Computed values

formula	space group	theory	result	expt.
monoclinic Ti3Ta2N6	C2/m, No. 12	DFT (PBEsol)	formation energy -1.59 eV atom⁻¹	-
tetragonal CeAuAl3	I4mm, No. 107	r2SCAN meta-GGA	cell volume per atom 20.4 A^3/atom	-
hexagonal RbNi3S4	P6/mmm, No. 191	DFT (PBE)	formation energy -0.57 eV atom⁻¹	-
hexagonal BaPaTaO6	P-6c2, No. 188	r2SCAN meta-GGA	cell volume per atom 17.2 A^3/atom	-
MnCoSi2	Pmn21	DFT (PBE)	largest atom-resolved magnetic moment 1.37 Bohr magnetons; magnetic polarization J 0.00 T; Fermi-level spin polarization magnitude 0.0 %; FM stabilisation energy against the most favourable competing order -3 meV per magnetic atom	-
Hf5Sn2Te4S8	C2/m	r²SCAN+rVV10	cell volume per atom 26.8 A^3/atom	-
Li3CuS2	P3m1	r2SCAN meta-GGA	computed bandgap 1.55 eV	-
triclinic TlPdSb2O8	P-1, No. 2	r2SCAN meta-GGA	largest atom-resolved magnetic moment 0.56 Bohr magnetons; magnetic polarization J 0.00 T; FM stabilisation energy against the most favourable competing order -10.1 meV per magnetic atom	-
orthorhombic Fe2O3	Pmma, No. 51	r²SCAN+U	formation energy -1.62 eV atom⁻¹	Fe2O3 (hematite, R-3c): formation enthalpy -822.54 kJ/mol (298 K)
rhombohedral Na2MnScO3F	R3m, No. 160	r²SCAN+U	net magnetic moment μ 0.00 Bohr magnetons per atom	-
monoclinic Li2SrP4O12	C2, No. 5	HSE06 hybrid DFT	net magnetic moment μ 0.00 Bohr magnetons per atom	-
CuAuBr4	P31m	r²SCAN+D4	formation energy -0.21 eV atom⁻¹	-